Calculated properties

According to BLYP, the point defect Cd_Zn in ZnPd2Ti (I4/mmm) (doped with 20% cadmium) (remark: doubtful: the average over energy may be far from the value at the Fermi level itself, and can even change the other way) has a mean density of states in a window of roughly ±0.4 eV centred on E_F of 0.816 states/eV per atom.

At the r2SCAN meta-GGA level, SnZrCa2P4 (P2/m) shows a mean density of states in a window of roughly ±0.4 eV centred on E_F of 0.229 states/eV per atom.

According to vdW-DF2, Zn2LaBaSi2 (P-3m1) has a mean density of states in a window of roughly ±0.4 eV centred on E_F of 0.524 states/eV per atom.

At the DFT-LDA level, the point defect Co_Cr in Al8Cr4Yb (I4/mmm) (doped with 25% cobalt) (remark: 4f moments left out) shows a mean density of states in a window of roughly ±0.4 eV centred on E_F of 0.786 states/eV per atom, a spin polarisation near the Fermi level of 1.38 %, a total spin moment m_s of the cell of 3.404 μB and a maximum local spin moment of 1.800 μB.

At the r²SCAN+rVV10 level, BiSnIn3 (P-1) shows a mean density of states in a window of roughly ±0.4 eV centred on E_F of 0.382 states/eV per atom.

According to r²SCAN+SOC, Mo5Nb6Ge (C2/m) has a mean density of states in a window of roughly ±0.4 eV centred on E_F of 0.589 states/eV per atom.

According to r²SCAN+SOC, the point defect Cd_Bi in Bi2VHf6 (P31m) (1 out of 6) has a mean density of states in a window of roughly ±0.4 eV centred on E_F of 0.744 states/eV per atom.

At the r2SCAN meta-GGA level, W substituting for Nb (next to 4 C and 1 N) in Zr2Nb2CN (P4mm) (1 in 8) shows a mean density of states in a window of roughly ±0.4 eV centred on E_F of 0.635 states/eV per atom.

According to r2SCAN meta-GGA, a neutral C vacancy in V4C2Si (Cmcm) (42-atom cell) has a mean density of states in a window of roughly ±0.4 eV centred on E_F of 0.584 states/eV per atom.

According to HSE06+D3(BJ), the point defect As_S (site 3 of 3) in Pt5S3Se5Te2 (P3m1) (1 out of 9) has a mean density of states in a window of roughly ±0.4 eV centred on E_F of 0.139 states/eV per atom.

At the r²SCAN+SOC level, a neutral P interstitial in La6AsP2Te3 (P-1) (36-atom cell) shows a mean density of states in a window of roughly ±0.4 eV centred on E_F of 0.404 states/eV per atom.

At the rVV10 level, the neutral point defect v_S (site 3 of 4) in MoNbS2Se2 (Pm) (24-atom supercell) shows a mean density of states in a window of roughly ±0.4 eV centred on E_F of 0.561 states/eV per atom.